Computed values

At the PBEsol+DMFT level, a Rh_{Co} center in CsCl-type CoFe (substitution level 1/16) shows a maximum dynamically screened moment of a d shell in the paramagnetic state of 2.454 Bohr magnetons and a largest instantaneous d-shell magnetic moment of 2.706 Bohr magnetons.
At the SCAN+rVV10 level, orthorhombic AlMnSi in Pnma (remark: doubtful) shows an electron effective mass m* of 1.08 m_0.
According to r²SCAN, tetragonal AgCoRu6 in P4/mmm has a unit cell dimension a of 3.773 Å and a lattice parameter c of 7.584 Å.
According to PBEsol+D3, rhombohedral AsISr2 (11-20) in R-3m (13.7 Å thick layer) has a conduction band minimum below the vacuum level of 1.89 eV.
According to HSE06, orthorhombic CoMo5Nb6 (001) in Immm (20.2 Å thick layer) has an electronic density of states near the Fermi level (within about 0.2 eV) of 0.569 states/eV per atom.
Experiment gives InNaO6Si2 (C2/c) a density of 4.13 g/cm³ (pyroxene, calculated from X-ray cell). At the HSE06 level, monoclinic InNaO6Si2 in C2/c shows a unit cell dimension a of 9.958 Å, a unit-cell edge length b of 9.166 Å, a lattice parameter c of 5.394 Å, a theoretical density of 4.107 g/cm³, an average nearest-neighbor distance ⟨dNN⟩ of 1.737 Å and a β angle of the conventional unit cell of 107.7 deg.
According to HSE06, a Si_{Co}[0] center (next to 2 Si and 6 V) in rhombohedral CoSiV in R-3m (24-atom simulation cell) has a theoretical HOMO-LUMO energy gap ΔEHL of 0.000 eV.
According to r²SCAN, tetragonal AlCu4Y5 (110) in P4/mmm (7.3 Å thick layer) has a theoretical band gap of 0.00 eV.
At the r²SCAN level, Y3PtZn2 in P-3m1 shows an electronic density of states near the Fermi level (within about 0.2 eV) of 0.548 states/eV per atom.
At the r²SCAN level, tetragonal O10P2TaV in P4mm shows an average volume per atom of 11.6 Å^3/atom.
At the r²SCANh level, Ga3Al2PAs4 in Cm shows a theoretical max. energy gap near EF of 2.119 eV and a theoretical HOMO-LUMO energy gap ΔEHL of 2.119 eV.
At the HSE06 level, a Fe_{Pd} center (11-fold site) in trigonal Pd2Si in P31m (substitution level 1/18) (remark: doubtful: it includes the strain energy of another functional's geometry) shows a substitution energy E_sub of 1.27 eV.
According to HSE12s, orthorhombic CuPtSb in Cmce has an electronic density of states near the Fermi level (within about 0.4 eV) of 0.306 states/eV per atom.
According to r²SCAN, a Hg_{Al} center in rhombohedral AlCa4Zn2 in R-3m (substitution level 1/4) has a substitution energy E_sub of -0.73 eV.
According to HSE06, hexagonal Ga3Ir2NiTi3 (10-10) in P-62m (6.1 Å thick layer) has a theoretical band gap of 0.00 eV.
At the r²SCAN+D3(BJ) level, monoclinic AlN7Sc6 (100) in C2/m (9.8 Å thick layer) shows an E_vac − E_VBM of 3.62 eV.
According to PBEsol, orthorhombic GaN5Sc3Y in Imm2 has an average volume per atom of 11.6 Å^3/atom.
According to HSE06, a v_{N}[0] center in orthorhombic As2Ga3N in Pmm2 (24-atom simulation cell) has a theoretical HOMO-LUMO energy gap ΔEHL of 0.000 eV.
At the HSE06 level, Sb substituting for P (4-fold site) in RbZn4P3 in R-3m (1 in 12) shows a theoretical max. energy gap near EF of 0.858 eV and a theoretical HOMO-LUMO energy gap ΔEHL of 0.858 eV.
At the r²SCAN level, the (11-20) surface of InBi in P-6m2 (8.6 Å film) shows a surface energy σ of 0.29 J/m^2.
According to HSE06, a Se_{S}[0] center (site 1 of 2) in monoclinic Ge7S2Se2Te3 in Cm (56-atom simulation cell) has a theoretical max. energy gap near EF of 0.600 eV and a theoretical HOMO-LUMO energy gap ΔEHL of 0.600 eV.
According to vdW-DF-cx, monoclinic Au4Ti in C2/m has an electronic density of states near the Fermi level (within about 0.4 eV) of 0.743 states/eV per atom.
At the r²SCAN level, the (100) surface of NaCoF3 in Pnma (5.6 Å film) (remark: not the ground state) shows a surface energy σ of 0.60 J/m^2.
At the HSE06 level, orthorhombic Cd4S5Zn (100) in Imm2 (8.1 Å thick layer) shows an E_vac − E_VBM of 6.63 eV.